First-principles data

formula & case & functional & remark & result \\
\hline
non-crystalline SiO$_{2}$ with 4.1 surface OH groups per square nanometer & WF6 adsorbed on a full inhibitor layer of (dimethylamino)trimethylsilane (bound by SiMe3(NMe2) + H* → SiC3H9* + C2H7N; 2.8 per nm²), less one molecule per cell,, 1.45 nm² cell & transition-state theory on optB88-vdW//r2SCAN+rVV10 & not checked against measurements; one patch of a glass that a learned potential made; the slab has a lower form; with estimated vibrations & common logarithm of k$_{des}$ in s⁻¹ for the molecularly adsorbed species leaving intact at 250 °C 12.0; common logarithm of k$_{des}$ in s⁻¹ for the molecularly adsorbed species leaving intact at 400 °C 12.8 \\
bare Ru(0001) surface & tricarbonyl(trimethylenemethane)ruthenium adsorbed on a full inhibitor layer of butanethiol (bound by BuSH → C4H9S* + ½ H2; 5.7 per nm²), less one molecule per cell,, 1.57 nm² cell & transition-state theory on optB88-vdW//r2SCAN+rVV10 & not checked against measurements; the adsorbed precursor has a lower state, perhaps behind a barrier; with estimated vibrations & common logarithm of k$_{des}$ in s⁻¹ for the molecularly adsorbed species leaving intact at 150 °C 10.6; common logarithm of k$_{des}$ in s⁻¹ for the molecularly adsorbed species leaving intact at 250 °C 12.0; common logarithm of k$_{des}$ in s⁻¹ for the molecularly adsorbed species leaving intact at 350 °C 12.8 \\
β-Si3N4(0001) with 6.0 OH and 6.0 NH per nm², carrying the product of O-H* + MoF6 → O-MoF5* + HF & H2 adsorbed, 1.50 nm² cell & transition-state theory on optB88-vdW//r2SCAN+rVV10 & not checked against measurements; the slab has a lower form & common logarithm of k$_{des}$ in s⁻¹ for the molecularly adsorbed species leaving intact at 150 °C 12.8; common logarithm of k$_{des}$ in s⁻¹ for the molecularly adsorbed species leaving intact at 250 °C 12.8; common logarithm of k$_{des}$ in s⁻¹ for the molecularly adsorbed species leaving intact at 350 °C 12.8; common logarithm of k$_{des}$ in s⁻¹ for the molecularly adsorbed species leaving intact at 450 °C 12.7 \\
bare Cu(111) surface & tetrakis(tert-butoxo)hafnium adsorbed on a full inhibitor layer of pyridine (bound by pyridine → C5H4N* + ½ H2; 4.7 per nm²), 1.48 nm² cell & transition-state theory on r2SCAN+rVV10 & not checked against measurements; with estimated vibrations & common logarithm of k$_{des}$ in s⁻¹ for the molecularly adsorbed species leaving intact at 150 °C 11.7 \\